Computed values

The (0001) surface of HfZr3N2 [P-3m1] (slab: large) was studied in r2SCAN, where its F adsorption energy (r2SCAN) equals -3.004 eV.
Within r2SCAN, FeAsTe [P21/c] is found to have a mass density of 7.99 g cm⁻³, an E_hull (compound itself excluded from the hull) of -6 meV per atom and a cohesive energy of the solid of 3.38 eV atom⁻¹. Experimentally, it has a density of 7.98 g/cm³ (arsenopyrite type, 298 K, X-ray density).
Within HSE06, as a correction to r²SCAN+rVV10, a (12-1) slab of Nb3Sc11O24 [P1] (remark: a learned potential puts a cut that couldn't be used 0.21 J/m² lower) is found to have a HSE06 ionization potential of 7.74 eV and an electron affinity (EA) from the HSE06 hybrid functional of 2.94 eV.
Within r2SCAN, CuAg3Cl4 [Pmn21] is found to have a mass density of 4.72 g cm⁻³, an E_hull (compound itself excluded from the hull) of 40 meV per atom and a cohesive energy of the solid of 2.81 eV atom⁻¹.
A (01-12) slab of molybdenum sesquioxide [R-3c] was studied in r2SCAN, where its work function φ equals 3.94 eV.
In4CdSb4S [R3m] was studied in the study of doping limits (r²SCAN+rVV10, against HSE06's band edges), where its E_C − E_F at the n-type doping limit equals -0.17 eV, its VBM-referenced Fermi energy at the hole-doping limit equals -0.33 eV and its larger of the doping-limit offsets E_C − E_lim(n) and E_lim(p) − E_V equals -0.17 eV.
Within r2SCAN, Sn8FeZn7Cu16S32 [I-4] is found to have a shear elastic modulus of 32 GPa and a Young's modulus of 84 GPa.
Cu4SrF12 [Im-3] was studied in r2SCAN, where its mass density equals 4.26 g cm⁻³, its E_hull (compound itself excluded from the hull) equals -1 meV per atom, its cohesive energy of the solid equals 3.80 eV atom⁻¹ and its D(E_F) equals 0.08 per eV per atom.
Cu4KAs2 [R-3m] was studied in r2SCAN, where its mean atomic volume equals 17.8 Å3/atom.
Within r2SCAN, the (20-1) surface of Pb2O3 [P21/c] is found to have a specific surface energy of 0.51 J m⁻².
Zn2BaO3 [Cmc21] was studied in HSE06, where its theoretical electronic band gap equals 3.59 eV.
FeBiCa2S5 [Pnma] was studied in r²SCAN+rVV10, where its net magnetic moment μ equals 0.00 μB per atom.